{"formula": "SrSb2O6", "sg": "R32", "xc": "HSE06", "formation enthalpy [eV atom⁻¹]": -1.7}
{"formula": "orthorhombic Li4BaAl", "sg": "No. 63", "xc": "r2SCAN", "formation enthalpy [eV atom⁻¹]": 0.0}